Calculations on an O vacancy holding two H (charge +2) in amorphous 1:1:2 indium-gallium-zinc oxide with r²SCAN (remark: not checked against measurements; a learned potential made the glass; with the core hole its sign may differ; some sites include a lasting rearrangement of the glass) yield an initial-state O 1s ΔBE scatter (1σ) among 8 sites, each averaged over O within 4 Å of the defect excluding hydroxyl O, relative to the same atoms without the defect of 0.08 eV.

With r²SCAN, we obtain for interstitial H (charge -1) in amorphous indium zinc oxide with an atomic In:Zn ratio of 1:3 (remark: not checked against measurements; a learned potential made the glass; with the core hole its sign may differ; some sites may ionize in a larger cell; some sites aren't minima in HSE06; some sites include a lasting rearrangement of the glass; most sites probably have a lower form) a spread (1σ) of the initial-state O 1s BE shift among 28 sites, each the average over O atoms within 4 Å of the defect, relative to the same atoms in the defect-free structure of 0.07 eV.